Simulation summary

Crystal	Symmetry	System	Functional	Remark	Electron affinity χ [eV]
InSb3S6	P21/m	(10-1) surface, ending in S (out of SbS) over In and S, from the bulk band edges	HSE06	-	4.57
monoclinic arsenic(III) oxide(001)	No. 4	As termination above O, AsO and O, from the bulk band edges	HSE06	-	2.19
hexagonal Ba$_4$Nb$_2$O$_9$(10-14)	No. 176	3 O termination above NbO$_2$, from the bulk band edges	r²SCAN	-	1.04
rhombohedral NaMn(CN)$_3$(01-12)	No. 148	Na (out of NaC) termination above N, C (out of NaC) and N, from the bulk band edges	r²SCAN	-	5.05
monoclinic Sr$_2$Ti$_6$O$_{13}$(001)	No. 12	O termination above Ti (out of SrTi) and O, from the bulk band edges	HSE06	-	1.94
tetragonal Ag$_2$InGaSe$_4$(102)	No. 82	Se termination above Ag$_2$InGaSe$_2$, from the bulk band edges	HSE06	-	4.84
monoclinic zirconium selenite(010)	No. 14	O termination above O, from the bulk band edges	HSE06	-	2.35
NaTb(SO4)2·H2O	P3121	(10-10) surface, ending in O over 3 O, H (out of OH), half a plane of H, S, NaTbO, S, half a plane of H and OH, from the bulk band edges	HSE06	4f levels left out	0.80
monoclinic La$_2$Ti$_4$O$_{11}$(001)	No. 15	2 O termination above LaTiO, from the bulk band edges	HSE06	-	2.34
double perovskite LiLa$_2$IrO$_6$(001)	-	2 O termination above LiIr, from the bulk band edges	HSE06	-	5.26
Ti3Ni4Sb4	I-42m	(101) surface, ending in half a plane of Sb over Ni, from the bulk band edges	r²SCAN	-	3.97
Sb2Te2S	R-3m	(01-111) surface, ending in Te over Sb, from the bulk band edges	r2SCAN+rVV10	-	4.25